{"formula": "monoclinic sodium lithium zinc oxide (NaLiZnO2)", "sg": "C2/m, no. 12", "case": "(1 0 0) face, 10.5-Å-thick slab", "xc": "LDA", "remark": "doubtful: it includes the strain energy of another functional's geometry", "surface energy [J/m²]": 0.58}
{"formula": "tetragonal Ti6C2N", "sg": "P42/mnm, no. 136", "case": "(1 0 0) face, 7.4-Å-thick slab", "xc": "PBEsol", "surface energy [J/m²]": 2.97}
{"formula": "tetragonal rubidium potassium platinum oxide (RbK2PtO4)", "sg": "I-4m2, no. 119", "case": "(1 0 0) face, 12.7-Å-thick slab", "xc": "MACE-MPA-0 (machine-learned potential)", "surface energy [J/m²]": 0.51}
{"formula": "WB4", "sg": "P63/mmc", "case": "(10-10) surface, 10.2 Å film", "xc": "HSE06", "remark": "doubtful: it includes the strain energy of another functional's geometry", "surface energy [J/m²]": 3.16}